First-principles data

trigonal GeBi3SbS7 (space group P3m1) by optB88-vdW → hole mass (harmonic mean over directions) 0.431 m_e
tetragonal PbSnO2 (space group P4/nmm) by rev-vdW-DF2 → hole mass (harmonic mean over directions) 1.784 m_e, shear modulus (Hill average) 18.16 GPa, Young's modulus (Hill average) 45.94 GPa, elastic constant C11 78.41 GPa, elastic constant C12 72.26 GPa
monoclinic K2Ge2Br3I3 (space group Cm) by GGA-PBEsol → hole mass (harmonic mean over directions) 0.072 m_e
Tl3AsSe3 (space group R3m), +2% biaxial strain in the (10-10) plane by DFT-LDA → hole mass (harmonic mean over directions) 0.427 m_e, energy relative to the unstrained cell 1.921 meV/atom, mean in-plane stress, positive in tension 0.693 GPa
β-Si3N4, +1.2% [1-100] uniaxial strain by GGA-PBE → hole mass (harmonic mean over directions) 1.059 m_e, energy relative to the unstrained cell 1.479 meV/atom, uniaxial stress, positive in tension 3.795 GPa
rhombohedral InGaO3 (space group R-3), (0001) in-plane biaxial strain of -1.2% by GLLB-SC → hole mass (harmonic mean over directions) 1.766 m_e
anatase-type SnO2 by r²SCAN → hole mass (harmonic mean over directions) 3.293 m_e
trigonal Pb2CdCl6 (space group P3m1) by rev-vdW-DF2 (remark: doubtful) → hole mass (harmonic mean over directions) 1.451 m_e
orthorhombic Pb3CdTe4 (space group Imma) by r²SCAN (remark: doubtful: the gap is so narrow that the bands may be inverted) → hole mass (harmonic mean over directions) 0.277 m_e
KMgBi (space group P4/nmm) by DFT-LDA → hole mass (harmonic mean over directions) 0.424 m_e, shear modulus (Hill average) 15.17 GPa, Young's modulus (Hill average) 38.11 GPa, elastic constant C11 58.36 GPa, elastic constant C12 9.78 GPa
tetragonal Pb2ZrSnO6 (space group P4mm) by mBJ → hole mass (harmonic mean over directions) 0.989 m_e
trigonal Cd4Zn2S5Te (space group P3m1) by GGA-PBE (remark: doubtful: the gap is so narrow that the bands may be inverted) → hole mass (harmonic mean over directions) 0.245 m_e
orthorhombic Ge2N2O (space group Imm2), uniaxial strain ∥ [010]: +3%, transverse dimensions constant by GGA-PBE → hole mass (harmonic mean over directions) 1.331 m_e, energy relative to the unstrained cell 6.469 meV/atom, uniaxial stress, positive in tension 4.959 GPa
trigonal GaAlBN3 (space group P-3m1) by rVV10 → hole mass (harmonic mean over directions) 0.504 m_e
rhombohedral In2Al3N5 (space group R-3m), (0001) in-plane biaxial strain of +1.2% by DFT-LDA → hole mass (harmonic mean over directions) 0.770 m_e
monoclinic ScGa3N4 (space group Pm) by r²SCAN → hole mass (harmonic mean over directions) 0.559 m_e